First-principles data

compound  system  theory  remark  result
Si-H bond cleavage of cluster Si(GeH3)3-H (SiGe model) by F⁻(aq) with NH4⁺(aq)  3 further explicit waters, etchant at 1 mol/L, its parts already together, associative path  ωB97M-V/C-PCM//B3LYP-D4  this method missed its lab check  free energy of the pre-reaction complex with respect to the isolated reactants at 25 °C 44.7 kJ mol⁻¹; free energy of the Si–F bond-forming transition state TS1 relative to the isolated reactants at 25 °C 76.0 kJ mol⁻¹; free energy ΔG of the reaction intermediate referenced to infinitely separated reactants (adduct, 25 °C) 53.4 kJ mol⁻¹; Gibbs free energy ΔG at 25 °C of the second transition state, in which the Si–H bond breaks and hydrogen is transferred, referenced to infinitely separated reactants 107.9 kJ mol⁻¹; Gibbs free energy change from the separated reactants to the product complex at 25 °C -8.7 kJ mol⁻¹
aqueous etch step in which OH⁻ breaks the Si-O bond of the Sn-silicate cluster SiF3-OSn(OH)3  3 further explicit waters, etchant at 1 mol/L, associative path  r2SCAN-D4/SMD//B3LYP-D4  this method missed its lab check; includes the metal's uptake of water; the metal may hold too few waters; forms with a further bridge, which can be much lower, were left out  free energy of the pre-reaction complex with respect to the isolated reactants at 25 °C -110.9 kJ mol⁻¹; ΔG at 25 °C from the separated reactants to the first transition state (Si–O bond formation with hydrogen transfer) -93.9 kJ mol⁻¹; ΔG of the first intermediate (adduct) vs. separated reactants at 25 °C -107.1 kJ mol⁻¹; free energy of the second transition state (2 hydrogen transfers) with respect to the isolated reactants at 25 °C -90.9 kJ mol⁻¹; second-intermediate free energy referenced to the free reactants (adduct, 25 °C) -104.8 kJ mol⁻¹; ΔG(TS3, Si–O formation) vs. separated reactants at 25 °C -86.1 kJ mol⁻¹
aqueous cleavage of the Si-N bond of Si(OPO(OH)2)(OH)2-NHSiH3 (a cluster model of nitride in phosphoric acid) by H2PO4⁻  3 further explicit waters, etchant at 1 mol/L, associative path  PBE0-D3(BJ)/SMD//B3LYP-D4  this method missed its lab check  free energy of the pre-reaction complex with respect to the isolated reactants at 25 °C -46.4 kJ mol⁻¹; free energy of the Si–O bond-forming transition state TS1 relative to the isolated reactants at 25 °C -7.4 kJ mol⁻¹; free energy ΔG of the reaction intermediate referenced to infinitely separated reactants (adduct, 25 °C) -43.7 kJ mol⁻¹; ΔG‡(TS2) with respect to the separated reactants for Si–N bond scission at 25 °C -33.1 kJ mol⁻¹; Gibbs free energy change from the separated reactants to the product complex at 25 °C -78.0 kJ mol⁻¹
ring-opening reaction between aqueous H2F3⁻ and the strained-SiO2 model compound Si(OH)2O(SiH2O)2 via Si–O scission at Si(OH)2-O  3 further explicit waters, etchant at 1 mol/L, associative path  ωB97M-V/C-PCM//B3LYP-D4  this method missed its lab check  free energy of the pre-reaction complex with respect to the isolated reactants at 25 °C 12.5 kJ mol⁻¹; ΔG at 25 °C from the separated reactants to the first transition state (Si–F bond formation with hydrogen transfer) 61.7 kJ mol⁻¹; free energy ΔG of the reaction intermediate referenced to infinitely separated reactants (adduct, 25 °C) 32.2 kJ mol⁻¹; ΔG(TS2, Si–O cleavage + H transfer) vs. separated reactants at 25 °C 41.7 kJ mol⁻¹; Gibbs free energy change from the separated reactants to the product complex at 25 °C 6.4 kJ mol⁻¹
reaction of HCl with Al(OH)2(H2O)–AsH2 (model compound for AlAs) that cleaves the Al–As linkage in aqueous solution  3 further explicit waters, etchant at 1 mol/L, its parts already together, direct path with no adduct  LC-ωPBE-D3(BJ)/SMD//B3LYP-D4  this method missed its lab check; includes the metal's uptake of water; the metal may hold too few waters  free energy of the pre-reaction complex with respect to the isolated reactants at 25 °C -25.1 kJ mol⁻¹; ΔG‡ of the first step (H transfer) measured from the separated reactants at 25 °C 10.8 kJ mol⁻¹; ΔG(separated reactants → intermediate) at 25 °C (bond intact, no new groups on the metal other than aqua ligands) -65.2 kJ mol⁻¹; Gibbs energy of the second transition state relative to the separated reactants, Al–Cl forms and Al–As breaks, 25 °C -36.7 kJ mol⁻¹; Gibbs free energy change from the separated reactants to the product complex at 25 °C -97.3 kJ mol⁻¹
H2PO4⁻-mediated In–O bond scission in the In2O3 model cluster In(OH)2(H2O)-OIn(OH)2(H2O) in water  3 further explicit waters, etchant at 1 mol/L, a path on which the metal first binds the new group  r2SCAN-D4/SMD//B3LYP-D4  this method missed its lab check; includes the metal's uptake of water; the metal may hold too few waters; forms with a further bridge, which can be much lower, were left out  free energy of the pre-reaction complex with respect to the isolated reactants at 25 °C -82.8 kJ mol⁻¹; ΔG at 25 °C from the separated reactants to the first transition state (In–O bond formation with hydrogen transfer) -69.9 kJ mol⁻¹; Gibbs free energy of the intermediate (bond intact, new non-water ligand on the metal) relative to the separated reactants at 25 °C -112.9 kJ mol⁻¹; ΔG‡(TS2) with respect to the separated reactants for In–O bond scission at 25 °C -70.4 kJ mol⁻¹; Gibbs free energy change from the separated reactants to the product complex at 25 °C -80.3 kJ mol⁻¹
Ge-O bond breaking by H2O in the water-solvated Ge(OH)3-OGe(OH)3 cluster model of GeO2  6 further explicit waters, in pure water, associative path  LC-ωPBE-D3(BJ)/SMD//B3LYP-D4  this method missed its lab check  free energy of the pre-reaction complex with respect to the isolated reactants at 25 °C 2.6 kJ mol⁻¹; free energy of the Ge–O bond-forming transition state TS1 relative to the isolated reactants at 25 °C 23.7 kJ mol⁻¹; ΔG of the first intermediate (adduct) vs. separated reactants at 25 °C 21.2 kJ mol⁻¹; second-intermediate free energy referenced to the free reactants (adduct, 25 °C) 40.9 kJ mol⁻¹; relative free energy ΔG of the adduct INT3 at 25 °C with the separated reactants as reference 31.1 kJ mol⁻¹; G(TS4) − G(separated reactants) for Ge-O cleavage at 25 °C 33.0 kJ mol⁻¹
Si-C bond-breaking step in the wet etch of Si(OSiH3)2(OH)-CH3 (cluster model of an organosilicate low-k dielectric) by aqueous OH⁻ with N(CH3)4⁺  3 further explicit waters, etchant at 1 mol/L, its parts already together, associative path  r2SCAN-D4/SMD//B3LYP-D4  this method missed its lab check  free energy of the pre-reaction complex with respect to the isolated reactants at 25 °C -19.8 kJ mol⁻¹; free energy of the Si–O bond-forming transition state TS1 relative to the isolated reactants at 25 °C 50.2 kJ mol⁻¹; free energy ΔG of the reaction intermediate referenced to infinitely separated reactants (adduct, 25 °C) 27.3 kJ mol⁻¹; free energy of the second transition state (Si–C bond breaking and hydrogen transfer) relative to the isolated reactants at 25 °C 121.7 kJ mol⁻¹; Gibbs free energy change from the separated reactants to the product complex at 25 °C -106.9 kJ mol⁻¹
OH⁻-mediated In–P bond scission in the InP model cluster In(OH)2(H2O)-PH2 in water  1 further explicit water, etchant at 1 mol/L, hydrolysis  ωB97M-V/SMD//B3LYP-D4  this method missed its lab check; includes the metal's uptake of water; the metal may hold too few waters; with so few waters the separated reactants lie too high, so the etchant seems too reactive  free energy of the pre-reaction complex with respect to the isolated reactants at 25 °C -53.3 kJ mol⁻¹; ΔG(TS1) relative to the separated reactants, In-P bond breaking, 25 °C 51.0 kJ mol⁻¹; Gibbs energy of the intermediate relative to the separated reactants, with the bond broken and no new group other than water on the metal, 25 °C 40.8 kJ mol⁻¹; G_rel of the 2nd TS (H transfer, 25 °C, reference: reactants at infinite separation) 44.5 kJ mol⁻¹; Gibbs free energy change from the separated reactants to the product complex at 25 °C -26.6 kJ mol⁻¹
the aqueous cleavage of the Si-C bond of Si(OH)-CH2 at a corner of the cage Si4(CH2)6, whose other corners bear H (a cluster model of SiC) by water  3 further explicit waters, in pure water, dissociative path  ωB97M-V/C-PCM//B3LYP-D4  this method missed its lab check  free energy of the pre-reaction complex with respect to the isolated reactants at 25 °C 17.8 kJ mol⁻¹; Gibbs energy of the first transition state relative to the separated reactants (Si-C breaks and 3 H transfers, 25 °C) 216.6 kJ/mol; relative Gibbs free energy of the intermediate at 25 °C (bond broken and not replaced, separated reactants = 0) 120.4 kJ mol⁻¹; Gibbs free energy change from the separated reactants to the product complex at 25 °C -55.7 kJ mol⁻¹
splitting of the Si–Si bond of the SiGe model cluster SiF3-Si(SiH3)2GeH3 in water with HF2⁻ as the etching species  3 further explicit waters, etchant at 1 mol/L, associative path  PBE0-D3(BJ)/SMD//B3LYP-D4  this method missed its lab check  free energy of the pre-reaction complex with respect to the isolated reactants at 25 °C 28.1 kJ mol⁻¹; ΔG of the first intermediate (adduct) vs. separated reactants at 25 °C -10.1 kJ mol⁻¹; ΔG(TS2, Si–F formation + H transfer) vs. separated reactants at 25 °C 16.7 kJ mol⁻¹; second-intermediate free energy referenced to the free reactants (adduct, 25 °C) -0.1 kJ mol⁻¹; free energy of the third TS referenced to infinitely separated reactants (Si–Si breaks) at 25 °C 24.4 kJ mol⁻¹; free energy of the third intermediate, with the bond cleaved and a new group attached to the centre, with respect to the isolated reactants at 25 °C -0.5 kJ mol⁻¹
aqueous oxidation of the Si-Si bond of SiH(OSiH3)(SiH3)-SiH3 (a cluster model of silicon's native oxide) by H2O2 with F⁻  3 further explicit waters, etchant at 1 mol/L, its parts already together, multistep oxidation  ωB97M-V/C-PCM//B3LYP-D4  this method missed its lab check  free energy of the pre-reaction complex with respect to the isolated reactants at 25 °C 27.1 kJ mol⁻¹; ΔG at 25 °C from the separated reactants to the first transition state (Si–O bond formation with hydrogen transfer) 39.3 kJ mol⁻¹; free energy ΔG of the reaction intermediate referenced to infinitely separated reactants (adduct, 25 °C) 39.0 kJ mol⁻¹; G_rel of TS2 (Si–O formation + Si–Si scission + O–O scission + H transfer, 25 °C, zero at isolated reactants) 72.3 kJ mol⁻¹; Gibbs free energy change from the separated reactants to the product complex at 25 °C -515.5 kJ mol⁻¹